RhNbO4 (Cmmm) | HSE06 hybrid DFT | calculated energy band gap 0.77 eV